Relaxed structures from a DFT study of these cases:
- Sc in place of one Ti atom 1.3 Å below the Al-terminated γ-TiAl(110) surface; indices of the four-atom cell
- Sc in place of one Ti atom 4.2 Å below the Al-terminated γ-TiAl(110) surface; indices of the four-atom cell

They can include metastable forms, forms that only their symmetry keeps from distorting, and reference structures, such as a clean host or a free molecule. Many lattices were held, and may come from another functional. Learned potentials proposed many of the starting structures, and made any amorphous part.

A slab (30 Al, 1 Sc and 23 Ti atoms), relaxed in rev-vdW-DF2 with the first 18 atoms held:
54
Lattice="8.5959 0 0 -2.7507 7.9604 0 0 0 24.7" pbc="T T F"
Al 4.298 0 5.5
Al -0.459 1.327 5.5
Al 3.381 2.654 5.5
Al -1.375 3.98 5.5
Al 2.464 5.307 5.5
Al -2.292 6.634 5.5
Ti 1.92 0.663 6.904
Ti 5.759 1.99 6.904
Ti 1.003 3.317 6.904
Ti 4.842 4.644 6.904
Ti 0.086 5.97 6.904
Ti 3.925 7.297 6.904
Al 4.298 0 8.307
Al -0.459 1.327 8.307
Al 3.381 2.654 8.307
Al -1.375 3.98 8.307
Al 2.464 5.307 8.307
Al -2.292 6.634 8.307
Ti 1.921 0.663 9.727
Ti 5.76 1.99 9.729
Ti 1.003 3.317 9.721
Ti 4.841 4.644 9.728
Ti 0.085 5.971 9.727
Ti 3.925 7.297 9.725
Al 4.293 0.001 11.117
Al -0.453 1.328 11.114
Al 3.377 2.651 11.118
Al -1.373 3.986 11.117
Al 2.457 5.308 11.115
Al -2.289 6.636 11.117
Ti 1.918 0.664 12.524
Ti 5.768 1.993 12.5
Ti 1.002 3.318 12.499
Ti 4.833 4.644 12.5
Ti 0.087 5.973 12.524
Ti 3.925 7.298 12.491
Al 4.296 0.004 13.929
Al -0.454 1.315 13.924
Al 3.392 2.641 13.928
Al 7.209 3.997 13.928
Al 2.458 5.322 13.925
Al -2.292 6.633 13.929
Ti 5.771 1.99 15.312
Ti 4.831 4.649 15.312
Ti 3.925 7.299 15.297
Ti 1.935 0.628 15.422
Ti 0.071 6.011 15.422
Sc 1.003 3.319 15.518
Al 4.359 0.022 16.684
Al 8.04 1.251 16.722
Al 3.514 2.663 16.726
Al 7.087 3.978 16.726
Al 2.562 5.387 16.721
Al 6.242 6.616 16.684

A slab (30 Al, 1 Sc and 23 Ti atoms), relaxed in rev-vdW-DF2 with the first 18 atoms held:
54
Lattice="8.5959 0 0 -2.7507 7.9604 0 0 0 24.7" pbc="T T F"
Al 4.298 0 5.5
Al -0.459 1.327 5.5
Al 3.381 2.654 5.5
Al -1.375 3.98 5.5
Al 2.464 5.307 5.5
Al -2.292 6.634 5.5
Ti 1.92 0.663 6.904
Ti 5.759 1.99 6.904
Ti 1.003 3.317 6.904
Ti 4.842 4.644 6.904
Ti 0.086 5.97 6.904
Ti 3.925 7.297 6.904
Al 4.298 0 8.307
Al -0.459 1.327 8.307
Al 3.381 2.654 8.307
Al -1.375 3.98 8.307
Al 2.464 5.307 8.307
Al -2.292 6.634 8.307
Ti 1.926 0.664 9.732
Ti 5.759 1.991 9.695
Ti 0.995 3.317 9.732
Ti 4.843 4.647 9.741
Ti 0.086 5.971 9.728
Ti 3.924 7.295 9.741
Al -0.433 1.313 11.115
Al 3.353 2.672 11.115
Al -1.366 4.01 11.114
Al 2.454 5.305 11.131
Al -2.285 6.642 11.131
Al 1.537 7.936 11.114
Ti 1.928 0.668 12.537
Sc 5.757 1.994 12.547
Ti 0.991 3.321 12.537
Ti 4.828 4.689 12.539
Ti 0.084 5.974 12.538
Ti 3.936 7.261 12.539
Al -0.429 1.32 13.991
Al 3.346 2.672 13.991
Al -1.364 4.015 13.992
Al 2.453 5.309 13.973
Al -2.287 6.643 13.973
Al 1.53 7.937 13.992
Ti 1.919 0.669 15.411
Ti 0.996 3.326 15.411
Ti 4.839 4.646 15.404
Ti 0.082 5.978 15.417
Ti 3.921 7.31 15.405
Ti 5.755 1.998 15.458
Al 4.292 0.002 16.732
Al -0.454 1.332 16.731
Al 3.368 2.666 16.731
Al -1.378 3.995 16.732
Al 2.459 5.315 16.717
Al -2.296 6.644 16.717
